[r2SCAN+rVV10] ethanol on bare ZrN(100), non-dissociative adsorption, θ = 0.73 nm⁻²: shortest O-Zr bond length between adsorbate and surface = 2.40 Å, O-H(ads)···N hydrogen bond length (shortest, H···N) = 2.22 Å, maximum adsorption-induced C–O bond length change = 0.017 Å, maximum adsorption-induced O–H bond length change = 0.016 Å
[r2SCAN] monoclinic ZrO₂, Fe hopping between interstitial positions, path: the lowest for long-range travel within one plane, charge 0 (remark: the supercell may bias an open shell's anisotropy; not checked against measurements): dE_m/dε for in-plane biaxial strain, (001) plane (ε > 0 in tension) = -79 meV/%, strain derivative of the migration barrier for uniaxial stress along [100] (tensile strain positive) = -20 meV/%
[PBEsol on HSE06 geometries] amorphous HfO₂/amorphous InGaZn₄O₇ heterostructure, O vacancy with added 2 H (charge +2; 1.4 Å into the amorphous InGaZn4O7 from the interface; nearest its centre are H at 1.2 Å, H at 1.7 Å and O at 2.0 Å) in a stack (remark: atoms' shifts narrowly missed their lab check; one small model of the interface; includes a wider rearrangement of the stack; atoms move off their sites): defect-induced ΔEB(O 1s) (initial state, one atom 3.8 Å from the defect center, lower of 2 distinct values there) = 0.16 eV, initial-state O 1s BE shift due to the defect for the atom with the higher of 2 distinct values 3.8 Å from its center = 0.22 eV, defect-induced initial-state Ga 2p core-level shift for one atom 4.0 Å from the defect center = 0.03 eV, defect-induced initial-state Zn 2p core-level shift for one atom 4.0 Å from the defect center = 0.48 eV, defect-induced initial-state Zn 2p core-level shift for one atom 4.2 Å from the defect center = 0.51 eV, defect-induced ΔEB(O 1s) (initial state, one atom 4.2 Å from the defect center, lower of 2 distinct values there) = 0.13 eV
[HISS + transition-state theory with r2SCAN prefactors] chlorine substituting for oxygen in amorphous indium gallium zinc oxide (In:Ga:Zn = 1:1:4), site average (remark: a learned potential made the glass; not checked against measurements; a lower hop is often missed; one hop doesn't show how mobile it is): log10 of the Cl hopping rate in s⁻¹ over the lowest barrier, charge state +1, at 100 °C = -5.6, log10 of the Cl hopping rate in s⁻¹ over the lowest barrier, charge state +1, at 250 °C = -0.3, log10 of the Cl hopping rate in s⁻¹ over the lowest barrier, charge state +1, at 400 °C = 2.6
[ωB97X-D3(BJ)] the product complex of the gas-phase ligand exchange InH2(CH3) + BH3 → InH3 + BH2CH3, singlet: In–C distance (bond broken in the reaction) = 3.48 Å, In-C Mayer bond order (bond broken by the reaction) = 0.00, B–H distance (bond broken in the reaction) = 3.47 Å, B-H Mayer bond order (bond broken by the reaction) = 0.00, In-H bond distance (bond that forms during the reaction) = 1.70 Å, In-H MBO (bond formed on reaction) = 0.96
[B2GP-PLYP-D3(BJ)//ωB97X-D3(BJ)] gas-phase dissociative ionization e⁻ + La(NH2)(OiPr)2 → La(OiPr)2⁺ + NH2 + 2 e⁻ (remark: not checked against measurements): thermochemical threshold at 0 K = 8.49 eV
[harmonic transition-state theory on rev-vdW-DF2] the reaction Cu(hfac)(cod)* → Cu(cyclo[CCH2CH2CHCHCH2CH2CH])(hfac)* + H* on Al-terminated θ-CuAl2(001), cod: 1,5-cyclooctadiene, hfac: hexafluoroacetylacetonate (remark: this method missed its lab check on barriers; the surface itself rearranges; a lower path, on which other bonds change too, may exist; it probably has a faster way to split): log10 of the reverse rate coefficient in s⁻¹ per surface site at 300 °C, for unit coverages of the reacting species = -2.1
[r2SCAN] TiSi₂ [Cmcm], Bi_{Si} center, lowest-energy inequivalent site, rich limits bounded by the elemental phases or spontaneous vacancy formation, competing compounds not considered (remark: not checked against measurements): Bi impurity formation energy in the Ti-rich limit, referenced to bulk Bi = 2.31 eV, Bi impurity formation energy in the Si-rich limit, referenced to bulk Bi = 3.01 eV
[PBEsol ΔSCF on r2SCAN+rVV10 geometries] clean (110) surface of RuAl, C atom (bonded to H, 2 C and Ru; C-C 1.50 to 1.51 Å, C-Ru 2.14 Å) of intact adsorbed RuCp2, at a coverage of 1.00/nm² (remark: its lab check passed, but had no case like this; partly dissociated, with a bond stretched by over 18%; at best metastable, as a reacted form is lower): C 1s core-level binding energy (CLBE, Fermi-level reference, aligned to one measured peak) = 284.06 eV
[HSE06] monoclinic HfO₂, Ca_{Hf}-V_{O} complex, charge -1, spin 1/2, on the O site with 3 Hf at a mean 2.08 Å, about C1 symmetry, nucleus: Hf with 6 O at 2.03 to 2.22 Å, with the most spin (remark: hardly checked against measurements for such a metal; the orbital term is left out, and may be large; the isotropic part lacks core polarization): A_iso(¹⁷⁷Hf) = 207 MHz, axial part (A∥ − A_iso)/2 of the ¹⁷⁷Hf hyperfine tensor = 14.9 MHz
[r2SCAN+rVV10] Ta(110) with adsorbed TaCl₅ and no other surface species or termination layer, non-dissociative adsorption, θ = 0.81 nm⁻² (remark: this method missed its lab check; at best metastable, as a reacted form is lower in r2SCAN+rVV10): binding energy to the surface (negative if bound) = -5.72 eV
[r2SCAN+rVV10 on r2SCAN geometries] initially bare α-Al2O3(0001), then modified (added HCl: 0.7 per nm²), recoil ejection of Cl from the surface, outermost Cl coordinated to 1 Al of the surface, kicked straight out along the normal, lateral cell area 1.37 nm², 0 K (remark: not checked against measurements): energy to remove a neutral Cl atom to infinity without relaxation = 5.64 eV